Calculated properties

1. SF₆ on an amorphous HfO₂ film surface with [OH] = 6.7 nm⁻², coverage 0.84 per nm², intact: r²SCAN+rVV10 (remark: one small patch, and a learned potential made the glass) slab deformation energy 0.01 eV, E(adsorbate in adsorbed geometry) − E(relaxed free adsorbate) 0.00 eV, interaction term of the adsorption energy, with adsorbate and surface in their deformed geometries -0.49 eV, nonlocal dispersion contribution to the adsorption energy -0.36 eV
2. SiH3(NMe2) adsorbed on TiN(111), with a full layer of O in the places of the next N, coverage 1.08 per nm², intact: r²SCAN+rVV10 (remark: an idealized termination; a bond of the surface opens) slab deformation energy 1.35 eV, E(adsorbate in adsorbed geometry) − E(relaxed free adsorbate) 0.21 eV, interaction term of the adsorption energy, with adsorbate and surface in their deformed geometries -2.53 eV, nonlocal dispersion contribution to the adsorption energy -0.34 eV
3. WF₆ on clean Cu₂O(111), coverage 0.81 per nm², intact: r²SCAN+rVV10 slab deformation energy 1.24 eV, E(adsorbate in adsorbed geometry) − E(relaxed free adsorbate) 3.46 eV, interaction term of the adsorption energy, with adsorbate and surface in their deformed geometries -6.10 eV, nonlocal dispersion contribution to the adsorption energy -0.43 eV
4. SiCl₄ adsorbed on hydroxylated α-Al₂O₃(11̄02), with 4.1 terminal OH and 4.1 bridging OH per nm², coverage 0.82 per nm², intact: r²SCAN+rVV10 (remark: at best metastable, as a reacted form is lower in r2SCAN+rVV10) slab deformation energy 2.29 eV, E(adsorbate in adsorbed geometry) − E(relaxed free adsorbate) 3.39 eV, interaction term of the adsorption energy, with adsorbate and surface in their deformed geometries -6.89 eV, nonlocal dispersion contribution to the adsorption energy -0.62 eV, change in zero-point vibrational energy on adsorption 0.04 eV, highest harmonic wavenumber of the adsorbate 823 cm^-1